[r2SCAN+rVV10] NiClI (R3m, #160), ultrathin sheet, 1 layer (remark: doubtful): CBM depth below vacuum = 4.5 eV
[DFT-PBE] ordered WS0.5Se1.5 (P2/m, #10), ultrathin sheet, 1 layer (remark: doubtful): CBM depth below vacuum = 3.7 eV